Relaxed structures from a DFT study of AlI adsorbed on Al-terminated D023-ZrAl3(110)

They can include metastable forms and reference structures, such as a clean host or a free molecule. Learned potentials proposed many of the starting structures, and made any amorphous part.

A slab (Al67IZr18), relaxed in rev-vdW-DF2 with the first 48 atoms held:
86
Lattice="12.1265 0 0 -0.2084 12.1247 0 0 0 25" pbc="T T F"
Al 6.063 0 6
Al 0.993 1.01 6
Al 8.05 2.021 6
Al 2.979 3.031 6
Al 10.036 4.042 6
Al 4.966 5.052 6
Al -0.104 6.062 6
Al 6.952 7.073 6
Al 1.882 8.083 6
Al 8.938 9.094 6
Al 3.869 10.104 6
Al 10.925 11.114 6
Al 3.529 0.505 7.417
Zr 10.662 1.439 7.417
Zr 5.437 2.602 7.417
Al 0.444 3.537 7.417
Al 7.502 4.546 7.417
Zr 2.508 5.481 7.417
Zr 9.41 6.644 7.417
Al 4.416 7.579 7.417
Al 11.474 8.588 7.417
Zr 6.481 9.523 7.417
Zr 1.256 10.685 7.417
Al 8.389 11.62 7.417
Al 6.063 0 8.834
Al 0.993 1.01 8.834
Al 8.05 2.021 8.834
Al 2.979 3.031 8.834
Al 10.036 4.042 8.834
Al 4.966 5.052 8.834
Al -0.104 6.062 8.834
Al 6.952 7.073 8.834
Al 1.882 8.083 8.834
Al 8.938 9.094 8.834
Al 3.869 10.104 8.834
Al 10.925 11.114 8.834
Zr 3.451 0.581 10.25
Al 10.584 1.516 10.25
Al 5.515 2.525 10.25
Zr 0.522 3.46 10.25
Zr 7.423 4.623 10.25
Al 2.43 5.558 10.25
Al 9.488 6.567 10.25
Zr 4.495 7.502 10.25
Zr 11.396 8.665 10.25
Al 6.403 9.599 10.25
Al 1.334 10.608 10.25
Zr 8.467 11.543 10.25
Al 8.047 2.017 11.588
Al 10.038 4.04 11.588
Al -0.103 6.06 11.588
Al 1.886 8.085 11.588
Al 3.871 10.116 11.589
Al 5.843 12.122 11.59
Al 1.004 1.024 11.722
Al 2.966 3.02 11.722
Al 4.979 5.063 11.716
Al 6.939 7.052 11.739
Al 8.959 9.107 11.738
Al 10.914 11.101 11.716
Zr 6.458 9.545 13.047
Zr 10.655 1.448 13.056
Zr 5.445 2.599 13.06
Zr 2.5 5.489 13.056
Zr 9.413 6.64 13.069
Zr 1.259 10.678 13.06
Al 4.469 7.503 13.341
Al 8.465 11.57 13.337
Al 3.469 0.563 13.423
Al 0.507 3.475 13.411
Al 7.452 4.584 13.37
Al 11.435 8.637 13.37
Al 6.07 0.066 14.243
Al 8.06 2.028 14.248
Al 10.041 4.041 14.247
Al -0.103 6.058 14.247
Al 1.876 8.073 14.248
Al 3.803 10.097 14.241
Al 0.996 1.021 14.551
Al 2.969 3.028 14.551
Al 4.992 5.072 14.556
Al 6.986 7.009 14.59
Al 9.002 9.062 14.589
Al 10.904 11.088 14.557
Al 6.344 9.659 15.696
I 6.126 9.876 18.176

A slab (Al67IZr18), relaxed in rev-vdW-DF2 with the first 48 atoms held:
86
Lattice="12.1265 0 0 -0.2084 12.1247 0 0 0 25" pbc="T T F"
Al 6.063 0 6
Al 0.993 1.01 6
Al 8.05 2.021 6
Al 2.979 3.031 6
Al 10.036 4.042 6
Al 4.966 5.052 6
Al -0.104 6.062 6
Al 6.952 7.073 6
Al 1.882 8.083 6
Al 8.938 9.094 6
Al 3.869 10.104 6
Al 10.925 11.114 6
Al 3.529 0.505 7.417
Zr 10.662 1.439 7.417
Zr 5.437 2.602 7.417
Al 0.444 3.537 7.417
Al 7.502 4.546 7.417
Zr 2.508 5.481 7.417
Zr 9.41 6.644 7.417
Al 4.416 7.579 7.417
Al 11.474 8.588 7.417
Zr 6.481 9.523 7.417
Zr 1.256 10.685 7.417
Al 8.389 11.62 7.417
Al 6.063 0 8.834
Al 0.993 1.01 8.834
Al 8.05 2.021 8.834
Al 2.979 3.031 8.834
Al 10.036 4.042 8.834
Al 4.966 5.052 8.834
Al -0.104 6.062 8.834
Al 6.952 7.073 8.834
Al 1.882 8.083 8.834
Al 8.938 9.094 8.834
Al 3.869 10.104 8.834
Al 10.925 11.114 8.834
Zr 3.451 0.581 10.25
Al 10.584 1.516 10.25
Al 5.515 2.525 10.25
Zr 0.522 3.46 10.25
Zr 7.423 4.623 10.25
Al 2.43 5.558 10.25
Al 9.488 6.567 10.25
Zr 4.495 7.502 10.25
Zr 11.396 8.665 10.25
Al 6.403 9.599 10.25
Al 1.334 10.608 10.25
Zr 8.467 11.543 10.25
Al 6.075 0.003 11.591
Al 8.046 2.009 11.591
Al 10.032 4.039 11.588
Al -0.105 6.065 11.589
Al 1.88 8.084 11.589
Al 3.871 10.108 11.588
Al 1.004 1.024 11.716
Al 2.959 3.018 11.738
Al 4.979 5.072 11.738
Al 6.939 7.062 11.716
Al 8.952 9.105 11.722
Al 10.914 11.101 11.722
Zr 5.459 2.58 13.047
Zr 10.658 1.448 13.06
Zr 2.504 5.485 13.068
Zr 9.419 6.635 13.056
Zr 6.473 9.527 13.06
Zr 1.265 10.676 13.056
Al 3.453 0.555 13.339
Al 7.45 4.621 13.338
Al 0.482 3.488 13.369
Al 4.466 7.541 13.369
Al 11.412 8.649 13.41
Al 8.447 11.563 13.421
Al 8.115 2.028 14.245
Al 5.848 12.06 14.245
Al 10.042 4.051 14.252
Al -0.105 6.067 14.25
Al 1.878 8.084 14.25
Al 3.859 10.097 14.252
Al 8.95 9.097 14.548
Al 10.922 11.103 14.548
Al 1.014 1.036 14.553
Al 2.916 3.065 14.587
Al 4.931 5.115 14.588
Al 6.926 7.052 14.553
Al 5.576 2.467 15.697
I 5.77 2.27 18.18

A slab (Al67IZr18), relaxed in rev-vdW-DF2 with the first 48 atoms held:
86
Lattice="12.1265 0 0 -0.2084 12.1247 0 0 0 25" pbc="T T F"
Al 6.063 0 6
Al 0.993 1.01 6
Al 8.05 2.021 6
Al 2.979 3.031 6
Al 10.036 4.042 6
Al 4.966 5.052 6
Al -0.104 6.062 6
Al 6.952 7.073 6
Al 1.882 8.083 6
Al 8.938 9.094 6
Al 3.869 10.104 6
Al 10.925 11.114 6
Al 3.529 0.505 7.417
Zr 10.662 1.439 7.417
Zr 5.437 2.602 7.417
Al 0.444 3.537 7.417
Al 7.502 4.546 7.417
Zr 2.508 5.481 7.417
Zr 9.41 6.644 7.417
Al 4.416 7.579 7.417
Al 11.474 8.588 7.417
Zr 6.481 9.523 7.417
Zr 1.256 10.685 7.417
Al 8.389 11.62 7.417
Al 6.063 0 8.834
Al 0.993 1.01 8.834
Al 8.05 2.021 8.834
Al 2.979 3.031 8.834
Al 10.036 4.042 8.834
Al 4.966 5.052 8.834
Al -0.104 6.062 8.834
Al 6.952 7.073 8.834
Al 1.882 8.083 8.834
Al 8.938 9.094 8.834
Al 3.869 10.104 8.834
Al 10.925 11.114 8.834
Zr 3.451 0.581 10.25
Al 10.584 1.516 10.25
Al 5.515 2.525 10.25
Zr 0.522 3.46 10.25
Zr 7.423 4.623 10.25
Al 2.43 5.558 10.25
Al 9.488 6.567 10.25
Zr 4.495 7.502 10.25
Zr 11.396 8.665 10.25
Al 6.403 9.599 10.25
Al 1.334 10.608 10.25
Zr 8.467 11.543 10.25
Al 6.062 0.001 11.589
Al 8.049 2.022 11.589
Al 10.027 4.048 11.592
Al 12.02 6.039 11.592
Al 1.905 8.085 11.592
Al 3.862 10.113 11.592
Al 1.01 1.009 11.731
Al 2.965 3.012 11.725
Al 4.984 5.066 11.725
Al 6.954 7.056 11.731
Al 8.954 9.107 11.73
Al 10.912 11.098 11.731
Al 11.558 8.505 12.954
Zr 10.657 1.445 13.06
Zr 5.451 2.589 13.051
Zr 2.499 5.49 13.054
Zr 9.444 6.654 13.114
Zr 6.476 9.528 13.06
Zr 1.246 10.65 13.114
Al 3.46 0.556 13.426
Al 0.519 3.457 13.406
Al 7.449 4.614 13.426
Al 4.499 7.505 13.406
Al 8.447 11.564 13.374
Al 6.065 0.005 14.246
Al 8.045 2.02 14.245
Al 10.046 4.026 14.248
Al 3.884 10.094 14.248
Al -0.057 6.005 14.281
Al 1.94 8.037 14.28
Al 2.981 3.022 14.544
Al 4.975 5.051 14.544
Al 1 1.042 14.565
Al 6.922 7.066 14.565
Al 8.852 9.121 14.616
Al 10.896 11.205 14.618
Al 11.328 8.74 15.47
I 0.09 7.85 17.69

A slab (Al67IZr18), relaxed in rev-vdW-DF2 with the first 48 atoms held:
86
Lattice="12.1265 0 0 -0.2084 12.1247 0 0 0 25" pbc="T T F"
Al 6.063 0 6
Al 0.993 1.01 6
Al 8.05 2.021 6
Al 2.979 3.031 6
Al 10.036 4.042 6
Al 4.966 5.052 6
Al -0.104 6.062 6
Al 6.952 7.073 6
Al 1.882 8.083 6
Al 8.938 9.094 6
Al 3.869 10.104 6
Al 10.925 11.114 6
Al 3.529 0.505 7.417
Zr 10.662 1.439 7.417
Zr 5.437 2.602 7.417
Al 0.444 3.537 7.417
Al 7.502 4.546 7.417
Zr 2.508 5.481 7.417
Zr 9.41 6.644 7.417
Al 4.416 7.579 7.417
Al 11.474 8.588 7.417
Zr 6.481 9.523 7.417
Zr 1.256 10.685 7.417
Al 8.389 11.62 7.417
Al 6.063 0 8.834
Al 0.993 1.01 8.834
Al 8.05 2.021 8.834
Al 2.979 3.031 8.834
Al 10.036 4.042 8.834
Al 4.966 5.052 8.834
Al -0.104 6.062 8.834
Al 6.952 7.073 8.834
Al 1.882 8.083 8.834
Al 8.938 9.094 8.834
Al 3.869 10.104 8.834
Al 10.925 11.114 8.834
Zr 3.451 0.581 10.25
Al 10.584 1.516 10.25
Al 5.515 2.525 10.25
Zr 0.522 3.46 10.25
Zr 7.423 4.623 10.25
Al 2.43 5.558 10.25
Al 9.488 6.567 10.25
Zr 4.495 7.502 10.25
Zr 11.396 8.665 10.25
Al 6.403 9.599 10.25
Al 1.334 10.608 10.25
Zr 8.467 11.543 10.25
Al 6.066 -0.001 11.588
Al 8.051 2.018 11.588
Al 10.04 4.044 11.588
Al -0.101 6.074 11.589
Al 1.87 8.08 11.589
Al 3.866 10.1 11.588
Al 1.007 1.021 11.716
Al 2.966 3.011 11.739
Al 4.986 5.066 11.738
Al 6.942 7.059 11.716
Al 8.95 9.107 11.722
Al 10.912 11.103 11.722
Zr 2.486 5.504 13.047
Zr 10.654 1.447 13.056
Zr 5.442 2.598 13.068
Zr 9.413 6.636 13.06
Zr 6.474 9.531 13.056
Zr 1.264 10.682 13.06
Al 0.497 3.461 13.34
Al 4.493 7.528 13.339
Al 3.479 0.542 13.37
Al 7.463 4.596 13.37
Al 11.415 8.646 13.423
Al 8.454 11.557 13.412
Al 8.051 2.016 14.247
Al 10.03 4.032 14.248
Al 11.957 6.055 14.24
Al 1.889 8.148 14.241
Al 3.878 10.11 14.248
Al 5.86 12.123 14.247
Al 1.019 1.031 14.557
Al 3.015 2.967 14.591
Al 5.029 5.019 14.589
Al 6.932 7.047 14.557
Al 8.942 9.104 14.551
Al 10.915 11.111 14.551
Al 2.364 5.612 15.696
I 2.128 5.831 18.175

A slab (Al67IZr18), relaxed in rev-vdW-DF2 with the first 48 atoms held:
86
Lattice="12.1265 0 0 -0.2084 12.1247 0 0 0 25" pbc="T T F"
Al 6.063 0 6
Al 0.993 1.01 6
Al 8.05 2.021 6
Al 2.979 3.031 6
Al 10.036 4.042 6
Al 4.966 5.052 6
Al -0.104 6.062 6
Al 6.952 7.073 6
Al 1.882 8.083 6
Al 8.938 9.094 6
Al 3.869 10.104 6
Al 10.925 11.114 6
Al 3.529 0.505 7.417
Zr 10.662 1.439 7.417
Zr 5.437 2.602 7.417
Al 0.444 3.537 7.417
Al 7.502 4.546 7.417
Zr 2.508 5.481 7.417
Zr 9.41 6.644 7.417
Al 4.416 7.579 7.417
Al 11.474 8.588 7.417
Zr 6.481 9.523 7.417
Zr 1.256 10.685 7.417
Al 8.389 11.62 7.417
Al 6.063 0 8.834
Al 0.993 1.01 8.834
Al 8.05 2.021 8.834
Al 2.979 3.031 8.834
Al 10.036 4.042 8.834
Al 4.966 5.052 8.834
Al -0.104 6.062 8.834
Al 6.952 7.073 8.834
Al 1.882 8.083 8.834
Al 8.938 9.094 8.834
Al 3.869 10.104 8.834
Al 10.925 11.114 8.834
Zr 3.451 0.581 10.25
Al 10.584 1.516 10.25
Al 5.515 2.525 10.25
Zr 0.522 3.46 10.25
Zr 7.423 4.623 10.25
Al 2.43 5.558 10.25
Al 9.488 6.567 10.25
Zr 4.495 7.502 10.25
Zr 11.396 8.665 10.25
Al 6.403 9.599 10.25
Al 1.334 10.608 10.25
Zr 8.467 11.543 10.25
Al 8.05 2.02 11.589
Al 10.037 4.041 11.59
Al -0.098 6.054 11.592
Al 1.86 8.081 11.592
Al 3.87 10.127 11.592
Al 5.864 12.118 11.592
Al 1.008 1.03 11.725
Al 2.963 3.033 11.731
Al 4.979 5.067 11.73
Al 6.937 7.059 11.73
Al 8.936 9.111 11.732
Al 10.906 11.1 11.725
Al 4.336 7.659 12.954
Zr 10.649 1.454 13.052
Zr 5.443 2.597 13.06
Zr 2.519 5.516 13.114
Zr 9.416 6.639 13.06
Zr 6.447 9.511 13.114
Zr 1.264 10.677 13.055
Al 3.454 0.585 13.407
Al 0.513 3.486 13.426
Al 7.446 4.602 13.374
Al 11.392 8.662 13.406
Al 8.442 11.552 13.426
Al 6.053 0.015 14.247
Al 8.055 2.022 14.246
Al 10.035 4.038 14.246
Al 12.007 6.073 14.248
Al 1.825 8.13 14.28
Al 3.821 10.16 14.28
Al 0.993 1.02 14.545
Al 10.915 11.116 14.544
Al 2.974 3.001 14.564
Al 4.996 4.963 14.616
Al 7.039 7.045 14.616
Al 8.969 9.101 14.565
Al 4.563 7.429 15.471
I 3.684 8.306 17.698
